| Formula | Symmetry | Case | Method | Remark | Result |
|---|---|---|---|---|---|
| tetragonal RbAuO | I4/mmm | - | r2SCAN | - | highest polar longitudinal optical phonon frequency 565 cm^-1 |
| phenakite-type Li2MoO4 | - | conduction electrons | r²SCAN with spin–orbit coupling | The electrons are so heavy that they may hop rather than move in bands, which the calculation assumes | thermopower at 600 K for a doping level of 1e+18 cm⁻³ -871 uV/K; thermopower at 600 K for a doping level of 1e+19 cm⁻³ -672 uV/K; thermopower at 600 K for a doping level of 1e+20 cm⁻³ -474 uV/K; thermopower at 600 K for a doping level of 1e+21 cm⁻³ -277 uV/K |